Computed values

Formula, Space group, Case, Theory, Result
rhombohedral PbSiGe2, R3m, "uniaxial ε_[1-100] = -3%, ε⊥ = 0", PBEsol, ⟨dNN⟩ 2.455 Å; d_min(Ge–first shell) 2.370 Å; longest Ge bond length in the first coordination shell 2.718 Å
trigonal Cu2ZrP2, P-3m1, "ε_biax = +1.6% in the (0001) plane, all other strains zero", PBEsol, ⟨dNN⟩ 2.384 Å; d_min(Zr–first shell) 2.697 Å; longest Zr bond length in the first coordination shell 2.697 Å
triclinic LiCuMn2O4, P-1, "ε_biax = -3.6% in the (001) plane, all other strains zero", PBE, ⟨dNN⟩ 1.827 Å; d_min(Cu–first shell) 1.807 Å; longest Cu bond length in the first coordination shell 1.807 Å
BiSbSeTe2, R3m, "+1.5% biaxial strain in the (0001) plane, other dimensions held", PBE+D3(BJ), ⟨dNN⟩ 3.036 Å; d_min(Bi–first shell) 3.061 Å; longest Bi bond length in the first coordination shell 3.091 Å
In3Ga2P5, R3m, "-4.5% biaxial strain in the (0001) plane, other dimensions held", PBEsol, ⟨dNN⟩ 2.364 Å; d_min(In–first shell) 2.437 Å; longest In bond length in the first coordination shell 2.487 Å
tetragonal CaZnGe2O6, P4/mmm, constrained to the CaZnTi2O6 lattice, PBEsol, ⟨dNN⟩ 2.057 Å; mean distance between the germanium site and the 6 closest atoms 1.911 Å
wurtzite SiGe, P63mc, "+2.4% biaxial strain in the (11-20) plane, other dimensions held", PBEsol, ⟨dNN⟩ 2.430 Å; d_min(Ge–first shell) 2.430 Å; longest Ge bond length in the first coordination shell 2.469 Å
MoReSe4, -, "2D sheet, ε = +2.25% along the shortest lattice translation, zero transverse strain", PBE, ⟨dNN⟩ 2.524 Å; thickness between the outermost atoms 3.519 Å; d_min(Mo–first shell) 2.547 Å; longest Mo bond length in the first coordination shell 2.600 Å
orthorhombic ordered W0.75Mo0.25Se1.5Te0.5, Pmm2, [010]–[001] shear strain: +5.4%, PBE+D3(BJ), ⟨dNN⟩ 2.559 Å; d_min(W–first shell) 2.516 Å; longest W bond length in the first coordination shell 2.699 Å
rhombohedral TaNbVC2, R3m, "uniaxial ε_[0001] = +2.25%, ε⊥ = 0", r²SCAN, ⟨dNN⟩ 2.156 Å; d_min(Ta–first shell) 2.154 Å; longest Ta bond length in the first coordination shell 2.154 Å
tetragonal AgPb3, I4/mmm, "ε_biax = +1.5% in the (100) plane, all other strains zero", PBEsol, ⟨dNN⟩ 3.365 Å; d_min(Ag–first shell) 3.365 Å; longest Ag bond length in the first coordination shell 3.421 Å
Ca2TiSnO6, I4/m, on the lattice of Pb2TiSnO6, PBEsol, ⟨dNN⟩ 2.098 Å; mean distance between the calcium site and the 12 closest atoms 2.840 Å